First-principles data

Y2Ni2BiSb in R3m, (11-20) surface, 4.5 Å film | DFT-LDA (remark: doubtful: it includes the strain energy of another functional's geometry) | γ$_{surf}$ 1.47 J m-2